Computed values

amorphous gallium-zinc oxide (1:5 Ga:Zn), Zn atom (bonded to 4 O; 3.73 Å from the defect) at interstitial H (charge +1; as a hydroxyl; nearest metals Zn at 2.3 Å, Zn at 2.3 Å, Zn at 2.5 Å, Zn at 2.6 Å and Zn at 2.6 Å) by HSE06 on r²SCAN geometries (remark: such values missed their lab check; a learned potential made the glass; the sign means little, as η is near 1) -> C_Q(⁶⁷Zn) -31.5 MHz
amorphous gallium-zinc oxide (1:2 Ga:Zn), Zn atom (bonded to 4 O; 3.81 Å from the defect) at an O vacancy holding one H (charge +1; as H on metal; the missing O was bonded to 4 Zn; nearest metals Zn at 1.7 Å, Zn at 2.0 Å, Zn at 2.2 Å, Zn at 2.7 Å and Zn at 3.2 Å) by HSE06 on r²SCAN geometries (remark: such values missed their lab check; a learned potential made the glass) -> C_Q(⁶⁷Zn) 29.6 MHz
amorphous multicomponent oxide with In, Ga and Zn cations in a mole ratio of 2:1:2, Zn atom (bonded to 4 O; 3.80 Å from the defect) at an O vacancy (charge 0; the missing O was bonded to 2 Ga and 1 Zn; nearest metals Ga at 1.3 Å, Zn at 1.9 Å, Ga at 2.7 Å, Zn at 2.8 Å and In at 3.4 Å) by LAK on r²SCAN geometries (remark: such values missed their lab check; a learned potential made the glass; includes a lasting rearrangement of the glass) -> C_Q(⁶⁷Zn) 29.0 MHz
amorphous indium-zinc oxide (1:3 In:Zn), Zn atom (bonded to 4 O; 3.83 Å from the defect) at an O vacancy holding one H (charge -1; as H on metal; the missing O was bonded to 3 In and 1 Zn; nearest metals Zn at 1.8 Å, In at 1.9 Å, Zn at 2.0 Å, In at 2.8 Å and In at 3.7 Å) by HSE06 on r²SCAN geometries (remark: such values missed their lab check; a learned potential made the glass; it may ionize in a larger cell; metals trap two of the electrons, and in HSE06 such forms are almost never as stable as charge +1; includes a lasting rearrangement of the glass) -> C_Q(⁶⁷Zn) -13.5 MHz
amorphous In-Ga-Zn oxide (In:Ga:Zn = 3:1:2), Zn atom (bonded to 4 O; 3.01 Å from the defect) at two interstitial H from a split H2 (charge 0; as one H on metal and a hydroxyl; the metals nearest to either H are Zn at 1.6 Å, Zn at 1.9 Å, Ga at 2.3 Å, Zn at 2.5 Å and In at 2.7 Å) by HSE06 on r²SCAN geometries (remark: such values missed their lab check; a learned potential made the glass; includes a lasting rearrangement of the glass) -> C_Q(⁶⁷Zn) -25.4 MHz
amorphous multicomponent oxide with In, Ga and Zn cations in a mole ratio of 1:4:1, Zn atom (bonded to 4 O; 3.53 Å from the defect) at interstitial H (charge -1; as H on metal; nearest metals Ga at 1.7 Å, Zn at 1.8 Å, Ga at 2.8 Å, Ga at 3.0 Å and Ga at 3.1 Å) by HSE06 on r²SCAN geometries (remark: such values missed their lab check; a learned potential made the glass; usually not the lowest form at this charge) -> C_Q(⁶⁷Zn) -26.0 MHz
amorphous indium-zinc oxide (1:5 In:Zn), Zn atom (bonded to 4 O; 3.60 Å from the defect) at interstitial H (charge -1; as H on metal; nearest metals Zn at 1.7 Å, Zn at 1.7 Å, Zn at 1.9 Å, Zn at 3.1 Å and Zn at 3.2 Å) by LAK on r²SCAN geometries (remark: such values missed their lab check; a learned potential made the glass; usually not the lowest form at this charge; the sign means little, as η is near 1) -> C_Q(⁶⁷Zn) -16.9 MHz
amorphous multicomponent oxide with In, Ga and Zn cations in a mole ratio of 2:1:3, Zn atom (bonded to 4 O at 1.86 to 2.03 Å), defect-free quenched configuration #3 by r2SCAN meta-GGA (remark: such values missed their lab check; a learned potential made the glass) -> C_Q(⁶⁷Zn) 25.1 MHz, η (EFG) 0.85